First-principles data

Task: estimate the rev-vdW-DF2 result for supported Re_6 cluster on bare β-phase Si$_{3}$N$_{4}$(0001) (most favorable adsorption geometry found, cluster unreacted with the surface) (remark: the same calculation in r2SCAN+rVV10 missed its lab check; the surface is metastable, as it has a lower form).
Answer: binding energy per atom against isolated adatoms (positive if bound) 0.75 eV, energy to detach one atom as an isolated adatom 1.25 eV, energy per atom relative to the bulk metal 1.64 eV, binding energy per atom against free atoms (positive if bound) 6.44 eV and energy to split into adsorbed clusters of 3 and 3 atoms -1.53 eV

Task: estimate the DLPNO-CCSD(T)/CBS//B3LYP-D4 plus ωB97M-V/SMD solvation result for the SiH$_{2}$(OH)-SnH$_{3}$ + H$_{2}$O$_{2}$ reaction in water (Si–Sn bond oxidation, cluster model of SiGeSn) (3 additional explicit water molecules, 1 M etchant, stepwise oxidation) (remark: this method missed its lab check).
Answer: Gibbs energy of the first intermediate relative to the separated reactants (adduct, 25 °C) 89.5 kJ/mol, Gibbs energy of the second intermediate relative to the separated reactants (adduct, 25 °C) 43.5 kJ/mol and Gibbs energy of the third transition state relative to the separated reactants (Sn-O forms, Si-Sn breaks, O-O breaks and H transfer, 25 °C) 72.1 kJ/mol

Q: What does ωB97M-V//ωB97X-D3(BJ) give for the gas-phase ligand-exchange reaction WO$_{2}$Cl$_{2}$ + BBr$_{3}$ → WO$_{2}$BrCl + BBr$_{2}$Cl (remark: not checked against measurements)?
A: The transition-state enthalpy at 298 K (relative to the separated reactants, singlet path, step 2 of 2) is 21.1 kJ/mol.

Task: estimate the LC-ωPBE-D3(BJ)/SMD//B3LYP-D4 result for the reaction of HF with Ge(SiH$_{3}$)(OH)F–SiH$_{3}$ (model compound for SiGe) that cleaves the Ge–Si linkage in aqueous solution (3 additional explicit H₂O, etchant at 1 mol L⁻¹, alternative pathway (associative) rather than the lowest found) (remark: this method missed its lab check; ωB97M-V's barriers for Ge and SiGe are far above those from measured etch rates).
Answer: Gibbs energy barrier at 25 °C (largest rise from the reactants or any minimum reached first) 174.9 kJ/mol

Task: estimate the PBEsol result for RuSi in Pm-3m ((100) equi-biaxial tensile straining with free Poisson relaxation perpendicular to the plane) (remark: past the first instability in r2SCAN).
Answer: mean in-plane true stress (at 8% biaxial strain) 34.2 GPa, mean in-plane true stress (at 10% biaxial strain) 38.7 GPa, mean in-plane true stress (at 12% biaxial strain) 41.2 GPa, mean in-plane true stress (at 14% biaxial strain) 41.6 GPa and mean in-plane true stress (at 16% biaxial strain) 40.1 GPa

Q: What does rev-vdW-DF2 give for the reaction CH2NH2* → CH2* + NH2* on Al/Ru-terminated RuAl(110) (remark: further bonds break past the saddle)?
A: The C-N distance in the transition state (breaking bond) is 2.09 Å, the magnitude of the transition state's imaginary frequency (rigid slab) is 374 cm-1, the net Bader charge on the adsorbate in the transition state is -0.83 e and the zero-point correction to the forward barrier is -0.21 eV.

Task: estimate the r2SCAN+rVV10 result for the ligand transfer O* + NbCl5 → O-NbCl4* + Cl*, which hands Cl to a top Ga atom (originally bonded to 3 O) on clean (010)-oriented β-Ga$_{2}$O$_{3}$ slab (surface unit cell of 1.37 nm²) (remark: the surface is metastable, as it has a lower form).
Answer: zero-point correction to the activation barrier (from the adsorbed state) 0.00 eV, zero-point correction to the transition-state energy (relative to the separated reactants) 0.03 eV and zero-point correction to the adsorption energy before reaction 0.03 eV

Q: What does r2SCAN+rVV10 give for GeH$_{4}$/m-HfO$_{2}$(001) (clean surface) (0.95 intact molecules per nm²) (remark: not checked against measurements; the surface is metastable, as it has a lower form; at best metastable, as a reacted form is lower in r2SCAN+rVV10)?
A: The adsorption energy (negative if bound) is -0.55 eV.

Task: estimate the r2SCAN+rVV10 result for bilayer In$_{2}$S$_{3}$ in the α-In$_{2}$Se$_{3}$ structure, fourfold sides facing inward, on the sliding path from AcBbA BcCaB to AcBbA CaAbC stacking (strain: -2% biaxial, stacking order: bottom → top, anions: uppercase) (remark: not checked against measurements; a layer's own planes slip at some shifts, so it may keep its form only by symmetry).
Answer: energy of a shear domain wall (Frenkel-Kontorova model) 0.651 eV/nm, energy of a tensile domain wall (Frenkel-Kontorova model) 1.226 eV/nm and width of a tensile domain wall (Frenkel-Kontorova model) 7.23 nm

Q: What does r2SCAN with a full core hole give for an O atom (neighbours Ga at 1.81 Å (which has 4 O), Ga at 1.85 Å (4 O), Ga at 1.91 Å (4 O)) in a-In-Ga-O (cation ratio In:Ga = 1:2) (non-defective cell, melt-quench realization 7, spectrum broadened by 1 eV, photon energies calibrated using the experimental ZnO peak) (remark: not checked against measurements; a learned potential made the glass)?
A: The peak cross-section of the O K-edge absorption (1st of 3 peaks) is 0.82 Mb, the peak cross-section of the O K-edge absorption (2nd of 3 peaks) is 1.38 Mb and the peak cross-section of the O K-edge absorption (3rd of 3 peaks) is 0.41 Mb.

Q: What does HSE06-D3(BJ)//r2SCAN+rVV10 give for the etch step (*Ge)2(*GeH)Ge• + PF5(g) → (*Ge)2(*GeH)GeF + PF4(g) (the dangling bond taking F from PF5) on germanium (100) surface in the 2×1 reconstruction with one hydrogen atom at each end of every dimer (1.28 nm² supercell) (remark: this method missed its lab check on barriers; a state is metallic, and so sensitive to the k-mesh; its electronic state is in doubt; other bonds change too; semilocal DFT tends to lower or remove radicals' barriers)?
A: The activation barrier (from the adsorbed state) is 0.83 eV, the transition-state energy (relative to the separated reactants) is 0.62 eV, the reverse barrier (from the adsorbed products) is 0.61 eV and the overall barrier (largest rise from any state to a later one, desorption included) is 0.96 eV.

Q: What does transition-state theory on r2SCAN+rVV10 give for the reaction AsH2* → AsH* + H* (decomposition of an adsorbed fragment; the group's H moves to a surface Sb atom that is three or more bonds from its site, and its As atom bonds to a surface Ga atom that is two bonds from its site) at two bonded surface atoms (Ga-AsH2 and Sb-H) on otherwise clean GaSb(110) (1.58 nm² cell) (remark: this method missed its lab check on barriers; the surface rearranged as it relaxed)?
A: The log10 of the rate constant of crossing the barrier in s⁻¹ (400 °C) is 0.8, the log10 of the rate constant of crossing the barrier in s⁻¹ (550 °C) is 2.8 and the log10 of the rate constant of crossing the barrier in s⁻¹ (700 °C) is 4.3.

Task: estimate the PBE0-D3(BJ)/SMD//B3LYP-D4 with no outer waters and a literature proton hydration energy result for the aqueous half-reaction [Mn(NH3)5(H2O)]³⁺ + e⁻ ⇌ [Mn(NH3)5(H2O)]²⁺ (remark: the same calculation in ωB97M-V/SMD missed its lab check; the method's mean absolute error on like measurements is 0.38 V).
Answer: standard reduction potential vs SHE 0.96 V

Task: estimate the r2SCAN-D4//ωB97X-D3(BJ) result for an intermediate of the gas-phase ligand exchange Cu(acac)2 + SiCl4 → Cu(acac)Cl + SiCl3OC(CH3)(CHC(CH3)(O)) (doublet, with both the old and the new bonds; acac: acetylacetonate) (remark: not checked against measurements).
Answer: enthalpy at 298 K relative to the separated reactants 37.1 kJ/mol

Task: estimate the r²SCAN result for near-interfacial V_O defect containing 2 added F atoms, a-SiO$_{2}$ on a-InGaZnO$_{4}$ (depth in a-InGaZnO$_{4}$ = 6.4 Å, relative to interface 1) (remark: one site in one model; a nearby site is lower; a lower state of another sort isn't counted; a lower structure may be missing; not checked against measurements).
Answer: binding energy (positive if bound) relative to 2 separate atoms of interstitial F 5.1 Å into the amorphous InGaZnO4 (Fermi level at the VBM of amorphous InGaZnO4) 2.59 eV

Q: What does harmonic transition-state theory on r2SCAN+rVV10//rev-vdW-DF2 give for the reaction CH2CHCC* → CHCHCC* + H* on Al-terminated Ni2Al3(10-11) (remark: the same calculation in rev-vdW-DF2 missed its lab check on barriers)?
A: The log10 of the forward rate constant in s⁻¹ (200 °C) is -0.7, the log10 of the forward rate constant in s⁻¹ (300 °C) is 1.8, the log10 of the forward rate constant in s⁻¹ (400 °C) is 3.5 and the log10 of the backward rate constant in s⁻¹ (300 °C, per site at unit coverages) is 3.0.